Crystal & Space group & Method & Defect-free London length λ_L calculated with r2SCAN, including the spin-orbit correction if any [nm] & r2SCAN superconducting coherence length in the clean limit, including any spin-orbit correction [nm] & λ_ep⟨(ħω)²⟩ in r²SCAN, including any correction for spin–orbit coupling [meV²] & Logarithmic moment ω_log of the Eliashberg spectral function at the r2SCAN level, after any spin-orbit correction [meV] \\
\hline
ScIn2S4 & Cmmm & DFT-r2SCAN & 60 & 7775 & 193 & 20.7 \\